Calculated properties

1. C8H20Cl3NPd (C2/m, No. 12): r2SCAN+rVV10 d_NN(H–C) 1.09 Å, d_NN(N–C) 1.51 Å, d_NN(Pd–Cl) 2.29 Å
2. YIr2 (P63/mmc, No. 194): DFT-r2SCAN d_NN(Ir–Ir) 2.62 Å, d_NN(Y–Ir) 3.10 Å